Simulation summary

WCu4 (I4/mmm) | PBEsol | ΔE$_{f}$: 0.1 eV atom⁻¹
MoTi$_{5}$C$_{4}$Si$_{2}$ (P3m1) | PBEsol | average volume per atom: 12 Å^3/atom
HgZn$_{4}$S$_{2}$Te$_{3}$ (R3m) | MACE-MPA-0 (machine-learned potential) | G$_{H}$: 17.38 GPa | E$_{VRH}$: 45.86 GPa | elastic tensor component C$_{11}$: 65.07 GPa | elastic tensor component C$_{12}$: 28.87 GPa | elastic tensor component C$_{13}$: 25.92 GPa | elastic tensor component C$_{33}$: 93.22 GPa
Hf2Pt3 (I4/mmm) | PET-OMat-S (machine-learned potential) | average volume per atom: 18 Å^3/atom
Cs$_{2}$MgTiTe$_{4}$ (I$\bar{4}$2m) | rMS-RPBEl | calculated minimum direct band gap: 1.580 eV
HfFeGa$_{5}$ (P4/mmm), uniaxial ε_[100] = -3.6%, ε$_{⊥}$ = 0 | MS-B86bl | calculated energy band gap: 0.0 eV
HfTaPt$_{4}$ (Pmmm) | HSE06 | average DOS within approximately ±0.2 eV of the Fermi level: 0.232 states/eV per atom
Hf3Nb5Ru4 (I4/mmm) | r²SCAN | average volume per atom: 17 Å^3/atom
MgHgSn$_{2}$P$_{4}$ (I$\bar{4}$), uniaxial strain ε = +0.8% along [001] | PBEsol | lowest zone-center optical phonon frequency (negative if imaginary): 50.37 cm^-1
rocksalt scandium monoselenide (Fm$\bar{3}$m) | TPSS | average DOS within approximately ±0.2 eV of the Fermi level: 0.612 states/eV per atom | ⟨v$_{F}$⟩: 6.556 10⁵ m/s
Pt$_{2}$Cd (P$\bar{3}$m1) | r²SCAN | average DOS within approximately ±0.2 eV of the Fermi level: 0.505 states/eV per atom | ⟨v$_{F}$⟩: 6.523 10⁵ m/s | orientationally averaged unscreened plasma frequency: 6.413 eV | Drude plasma frequency for light polarized in the basal plane: 7.185 eV | c-axis Drude plasma frequency: 4.484 eV | ρ × λ (directional average): 9.014 10⁻¹⁶ Ω m²
Be$_{2}$SiGeP$_{3}$Sb (P1) | SCAN | directional harmonic mean hole mass ⟨1/m$_{h}$*⟩⁻¹: 0.233 m_0
VPdNi$_{2}$Ge$_{2}$ (P4mm), at p = 10 GPa | PBEsol | lowest zone-center optical phonon frequency (negative if imaginary): 106.5 cm^-1
ScGaF6 (Fm-3m) | PBEsol | ε(0): 7
γ-lead tetragermanate | HSE06 (remark: without LO-TO splitting) | highest-frequency Γ mode without LO–TO splitting: 930 cm^-1
Pb$_{4}$Hg$_{3}$S$_{6}$Se (R3m), at p = 1 GPa | PBEsol | average volume per atom: 30 Å^3/atom
CdHe$_{2}$HfF$_{6}$ (Fm$\bar{3}$m), in the CdHe$_{2}$TiF$_{6}$ lattice | r²SCAN | ε(0): 8
AuGeAs$_{2}$ (C2/m), +3% biaxial (100) strain at constant perpendicular cell length | MACE-MPA-0 (machine-learned potential) | lowest zone-center optical phonon frequency (negative if imaginary): 48.96 cm^-1
BaLuO$_{6}$I (P312), +3% biaxial (0001) strain at constant perpendicular cell length | r²SCAN (remark: without LO-TO splitting) | highest-frequency Γ mode without LO–TO splitting: 660 cm^-1
hydrogen (P6$_{3}$/mmc), at p = 2 GPa | r2SCAN+D3(BJ) (remark: doubtful: two programs disagree under rVV10) | average volume per atom: 8 Å^3/atom
MgCd$_{2}$STe$_{2}$ (Cm) | SCAN+rVV10 | average volume per atom: 30 Å^3/atom
SrRhIrGe$_{2}$ (I$\bar{4}$m2) | PET-OMat-S (machine-learned potential) | elastic tensor component C$_{44}$: 56.17 GPa | Poisson's ratio from the Hill-averaged bulk and shear moduli: 0.235 | aggregate compressional wave velocity V$_{P}$: 4.176 km/s | S-wave velocity of the polycrystalline material: 2.459 km/s | θ$_{D}$ from elastic constants: 301.2 K
Te2AsPSe (C2/m) | PET-OMAD-S+D3(BJ) (machine-learned potential) | ΔE$_{f}$: 0.0 eV atom⁻¹
Cu$_{6}$InSn (P$\bar{6}$m2), in the Ni$_{6}$InSn lattice | r²SCAN | calculated energy band gap: 0.0 eV